Task: estimate the DFT (PBEsol) result for Hf2CSi (Imm2, no. 44).
Answer: DOS near EF (about ±0.4 eV) 0.651 states/eV per atom